Computed values

We ran r2SCAN+rVV10 on polar orthorhombic (Pca21) ZrO2 with Lu on 6.25% of the cation sites and compensating vacancies on 1.56% of the O sites ((111) film at -2% biaxial strain, one quasi-random Zr30Lu2O63 cell) (remark: not checked against measurements) and found that its a-axis length is 5.225 Å, its b-axis lattice constant is 5.036 Å and its c lattice parameter is 5.083 Å. When (Mg, Hf) co-doped layered hexagonal GaN with 12.5% Mg and 12.5% Hf on the cation sites, layers held flat (stress-free, one quasi-random Ga36Mg6Hf6N48 cell) is calculated with r2SCAN+rVV10 (remark: not checked against measurements), the a-axis length is 3.392 Å and the c lattice parameter is 4.617 Å. When wurtzite AlN with La on 16.7% of the cation sites ((0001) film at 0% biaxial strain, one quasi-random Al40La8N48 cell) is calculated with PBEsol (remark: not checked against measurements), the a-axis length is 3.251 Å and the c lattice parameter is 5.186 Å. When alpha-Rh2As is calculated with PBEsol, the unit cell dimension a is 5.6644 Å. In the lab, it shows a = 5.678 Å (α, anti-CaF2 type (C1)). We ran r2SCAN+rVV10 on wurtzite ZnO alloyed with Na and Sc at 4.17% and 4.17% of the cation sites, respectively (stress-free, one quasi-random Zn44Na2Sc2O48 cell) (remark: not checked against measurements) and found that its a-axis length is 3.251 Å and its c lattice parameter is 5.199 Å. We ran r2SCAN+rVV10 on cubic rock salt Ga0.75Sc0.25N:O (O on 12.5% of anion sites) with compensating cation vacancies on 4.17% of cation sites (stress-free, one quasi-random Ga34Sc12N42O6 cell) (remark: not checked against measurements) and found that its a-axis length is 4.288 Å. We ran PBEsol on the 4-formula-unit perovskite SrTiO3 cell containing 1 La and 1 Li in place of Sr atoms (lowest arrangement found, stress-free, space group Cm, pseudocubic axes a ≤ b ≤ c) (remark: not checked against measurements) and found that its unit-cell dimension a is 3.820 Å, its b-axis length is 3.898 Å, its unit cell parameter c is 3.914 Å, its unit-cell volume per formula unit (V/Z) is 58.26 Å3, its average M–X–M angle between connected octahedra is 162.5 degrees and its max. cell-angle deviation from 90° is 1.0 degrees. When layered hexagonal (held flat) Al0.67Sc0.33N with Lu on 4.17% of the cation sites (stress-free, one quasi-random Al30Sc16Lu2N48 cell) is calculated with PBEsol (remark: not checked against measurements), the a-axis length is 3.456 Å and the c lattice parameter is 4.307 Å. We ran PBEsol on Ruddlesden-Popper Sr2TiO4 with 2 Ti replaced by Sn per 4 formula units (lowest arrangement found, stress-free, space group P21/c, the ideal Ruddlesden-Popper cell's axes a ≤ b) (remark: not checked against measurements) and found that its unit-cell dimension a is 3.973 Å, its b-axis length is 3.973 Å, its unit cell parameter c is 12.468 Å, its unit-cell volume per formula unit (V/Z) is 98.41 Å3 and its average M–X–M angle between connected octahedra is 174.5 degrees. When (Mg, Ti) co-doped layered hexagonal AlN with 8.33% Mg and 8.33% Ti on the cation sites, layers held flat (clamped to the wurtzite phase's (0001) plane at 0% biaxial strain, one quasi-random Al40Mg4Ti4N48 cell) is calculated with PBEsol (remark: not checked against measurements), the a-axis length is 3.156 Å and the c lattice parameter is 4.401 Å. When polar orthorhombic Hf0.5Zr0.5O2 (space group 29) with cation-site Sr at 3.12% and compensating O vacancies on 1.56% of the O sublattice ((111) film at -1% biaxial strain, one quasi-random Zr16Hf15SrO63 cell) is calculated with LDA (remark: not checked against measurements), the a-axis length is 5.184 Å, the b-axis lattice constant is 4.987 Å and the c lattice parameter is 5.020 Å. When wurtzite Al0.75Sc0.25N with Ca on 8.33% of the cation sites and Ti on 8.33% of the cation sites (stress-free, one quasi-random Al28Sc12Ti4Ca4N48 cell) is calculated with r2SCAN (remark: not checked against measurements), the a-axis length is 3.307 Å and the c lattice parameter is 5.030 Å.